{"compound": "(Zn, Sn) co-doped layered hexagonal AlN with 4.17% Zn and 4.17% Sn on the cation sites, layers held flat", "system": "stress-free, one quasi-random Al44Zn2Sn2N48 cell", "method": "DFT (LDA)", "remark": "not checked against measurements", "energy relative to the wurtzite phase [meV per formula unit]": 214.9}
{"compound": "GaN:Mg (layered hexagonal, planarity enforced, Mg = 18.8% of cations, compensating V_N = 6.25% of N sites)", "system": "stress-free, one quasi-random Ga39Mg9N45 cell", "method": "HSE06 on r2SCAN+rVV10 geometries", "remark": "not checked against measurements; a structure wasn't relaxed in its final electronic state; a structure has almost no gap, so the k-mesh may be too coarse", "energy relative to the wurtzite phase [meV per formula unit]": 341.8}
{"compound": "layered hexagonal (held flat) ZnO with Li on 4.17% of the cation sites and Y on 4.17% of the cation sites", "system": "stress-free, one quasi-random Zn44Li2Y2O48 cell", "method": "DFT (LDA)", "remark": "not checked against measurements", "energy relative to the wurtzite phase [meV per formula unit]": 99.7}
{"compound": "zinc blende Al0.67Sc0.33N co-doped with 2.08% Zn and 2.08% Hf on the cation sites", "system": "stress-free, one quasi-random Al30Sc16HfZnN48 cell", "method": "DFT-r2SCAN", "remark": "not checked against measurements", "energy relative to the wurtzite phase [meV per formula unit]": 112.1}
{"compound": "cubic rocksalt (B1) Zn0.67Mg0.33O doped with silicon on 4.17% of the cation sites, charge-balanced by vacancies on 4.17% of the cation sites", "system": "stress-free, one quasi-random Zn28Mg16Si2O48 cell", "method": "DFT-PBEsol", "remark": "the same calculation in r2SCAN+rVV10 missed its lab check", "energy relative to the wurtzite phase [meV per formula unit]": 26.9}
{"compound": "zinc blende GaN co-doped with 25% Be and 25% Hf on the cation sites", "system": "stress-free, one quasi-random Ga24Be12Hf12N48 cell", "method": "DFT-PBEsol", "remark": "not checked against measurements", "energy relative to the wurtzite phase [meV per formula unit]": 67.9}
{"compound": "zinc and silicon co-doped Al0.75Sc0.25N, rocksalt phase, at 4.17% and 4.17% of the cation sites, respectively", "system": "stress-free, one quasi-random Al32Sc12Si2Zn2N48 cell", "method": "DFT-PBEsol", "remark": "the same calculation in r2SCAN+rVV10 missed its lab check", "energy relative to the wurtzite phase [meV per formula unit]": 118.2}
{"compound": "zinc blende ZnO co-doped with 8.33% Li and 8.33% B on the cation sites", "system": "stress-free, one quasi-random Zn40Li4B4O48 cell", "method": "r2SCAN+rVV10", "remark": "not checked against measurements", "energy relative to the wurtzite phase [meV per formula unit]": -17.0}
{"compound": "AlN:Si,C (rock salt, Si cation fraction 8.33%, C anion fraction 8.33%)", "system": "stress-free, one quasi-random Al44Si4C4N44 cell", "method": "DFT-r2SCAN", "remark": "the same calculation in r2SCAN+rVV10 missed its lab check", "energy relative to the wurtzite phase [meV per formula unit]": 440.6}
{"compound": "layered hexagonal (held flat) AlN with Be on 8.33% of the cation sites and Ge on 8.33% of the cation sites", "system": "stress-free, one quasi-random Al40Be4Ge4N48 cell", "method": "DFT (LDA)", "remark": "not checked against measurements", "energy relative to the wurtzite phase [meV per formula unit]": 224.6}
{"compound": "magnesium and molybdenum co-doped GaN, rocksalt phase, at 25% and 8.33% of the cation sites, respectively", "system": "stress-free, one quasi-random Ga32Mg12Mo4N48 cell", "method": "DFT-PBEsol", "remark": "the same calculation in r2SCAN+rVV10 missed its lab check", "energy relative to the wurtzite phase [meV per formula unit]": 376.9}
{"compound": "magnesium and tantalum co-doped GaN, rocksalt phase, at 8.33% and 4.17% of the cation sites, respectively", "system": "stress-free, one quasi-random Ga42Mg4Ta2N48 cell", "method": "HSE06 on r2SCAN+rVV10 geometries", "remark": "the same calculation in r2SCAN+rVV10 missed its lab check", "energy relative to the wurtzite phase [meV per formula unit]": 772.9}